Computed values

Crystal, Case, Functional, Remark, Thermochemical threshold E_th(0 K) [eV]
gas-phase dissociative ionization e⁻ + TaF4(SMe) → TaF3(SMe) + F⁺ + 2 e⁻, -, PBE0-D3(BJ)//ωB97X-D3(BJ), not checked against measurements, 23.24
gas-phase reaction e + SiHClBrI → SiHBrI + Cl⁺ + 2e, -, PBE0-D3(BJ)//ωB97X-D3(BJ), not checked against measurements, 17.40
the gas-phase dissociative ionization e⁻ + Si(iPr)F2 → SiF2 + iPr⁺ + 2 e⁻, -, r2SCAN-D4//ωB97X-D3(BJ), not checked against measurements, 8.99
gas-phase ion-pair formation e⁻ + IrCp(C2Me2)(CO) → IrCp(CO)⁻ + MeC≡CMe⁺ + e⁻, C2Me2: 2-butyne, B2GP-PLYP-D3(BJ)//ωB97X-D3(BJ), not checked against measurements, 10.35
the gas-phase dissociative ionization e⁻ + WCp2 → WCp + Cp⁺ + 2 e⁻, -, B2GP-PLYP-D3(BJ)//ωB97X-D3(BJ), not checked against measurements; a ground state's spin is unsure; a structure keeps a stray imaginary mode, 14.29
the gas-phase ion-pair formation e⁻ + Ru(CO)(CNMe) → Ru(CNMe)⁻ + CO⁺ + e⁻, CNMe: methyl isocyanide, B2GP-PLYP-D3(BJ)//ωB97X-D3(BJ), not checked against measurements; a ground state's spin is unsure; spin-contaminated, 15.67
gas-phase dissociative electron attachment e⁻ + Si(vinyl)F → Si(vinyl)⁻ + F, -, ωB97M-V//ωB97X-D3(BJ), not checked against measurements, 5.37
gas-phase dissociative electron attachment e⁻ + PMe2(OSiMe3) → PMe2⁻ + OSiMe3, -, ωB97M-V//ωB97X-D3(BJ), not checked against measurements, 3.73